First-principles data

* bare β-Si3N4(0001), C atom (in C2F2; bonded to C and F, and to Si of the surface) of reacted hexafluorobutadiene (split into C2F3 (on N and Si), C2F2 (on N and Si) and F (on Si)), coverage 0.67 per nm²: PBEsol ΔSCF on r2SCAN+rVV10 geometries (remark: its lab check passed, but had no case like this; the surface is metastable, as it has a lower form; other products may be lower) binding energy E_b of the carbon 1s level with respect to the vacuum level of the surface without adsorbates (calibrated to one measured line) 291.44 eV